[r²SCAN] Ti4Ga5Sn (P4/m): energy of formation = -0.45 eV per atom